Calculated properties

We ran RPBE//rev-vdW-DF2 on the reaction Ir(C2H4)(Cp)* → Ir(Cp)* + C2H4* on Si-terminated IrSi(011) (axes b < a < c) and found that its activation barrier from the adsorbed reactant is 0.67 eV.
We ran RPBE//rev-vdW-DF2 on the reaction SiH3N(C(CH3)(NCH3))(CH3)* → SiH2N(C(CH3)(NCH3))(CH3)* + H* on Ni-terminated δ-Ni2Si(100) (axes b < a < c) (remark: it probably has a faster way to split; the top lies below the separated reactants or products) and found that its activation barrier from the adsorbed reactant is 0.03 eV and its energy of the transition state relative to the gas-phase reactant is -1.43 eV.
We ran rev-vdW-DF2 on the decomposition of chemisorbed or physisorbed TiNCl$_{2}$ to surface-bound TiNCl and Cl on N/Ti-terminated TiN(100) (remark: this method missed its lab check) and found that its activation barrier from the adsorbed reactant is 1.48 eV.
When the decomposition Ti(C$_{2}$H$_{5}$)Cl$_{3}$* → Ti(C$_{2}$H$_{4}$)Cl$_{3}$* + H* over Al-terminated γ-TiAl(110) is calculated with r2SCAN+rVV10//rev-vdW-DF2 (remark: the same calculation in rev-vdW-DF2 missed its lab check; the slab's lower magnetic state isn't used; further bonds break past the saddle), the activation barrier from the adsorbed reactant is 0.91 eV.
When CHCHCHCHCHO* → CCHCHCHCHO* + H* on Ni(111) is calculated with optB88-vdW//rev-vdW-DF2 (remark: the same calculation in rev-vdW-DF2 missed its lab check), the activation barrier from the adsorbed reactant is 0.66 eV.
We ran r2SCAN+rVV10//rev-vdW-DF2 on the reaction Al(CH3)3* → Al(CH3)2* + CH3* on Al/Sc-terminated Al3Sc(111) precovered with 8.6 Cl per nm² (1.16 nm² cell) (remark: the same calculation in rev-vdW-DF2 missed its lab check on clean surfaces' barriers) and found that its activation barrier from the adsorbed reactant is 1.09 eV and its energy of the transition state relative to the gas-phase reactant is 0.49 eV.
We ran rev-vdW-DF2 on the reaction BH* → B* + H* on Ru(0001) (remark: this method missed its lab check) and found that its activation barrier from the adsorbed reactant is 0.29 eV.
When the reaction SiCl3N(CH3)2* → SiCl2N(CH3)2* + Cl* on Si-terminated ZrSi2(021) (axes c < a < b) is calculated with r2SCAN+rVV10//rev-vdW-DF2 (remark: the same calculation in rev-vdW-DF2 missed its lab check), the activation barrier from the adsorbed reactant is 0.51 eV and the energy of the transition state relative to the gas-phase reactant is -0.18 eV.